First-principles data

* heavily cerium-doped In2O3 (Ia-3) with 6.25% indium-site substitution (1.9×10²¹ cm⁻³), periodic array of neutral dopants, site beside 6 O, at the undoped r2SCAN lattice, site symmetry 2, no spin-orbit coupling: HSE06 on r2SCAN geometries (remark: not checked against measurements; another form is close in energy, and other methods may prefer it; dopant states pin the Fermi level, so the carrier count is an estimate) mag. moment/dopant 1 Bohr magnetons, μ(Ce) 0.93 Bohr magnetons, moment carried by the atoms neighbouring cerium -0.02 Bohr magnetons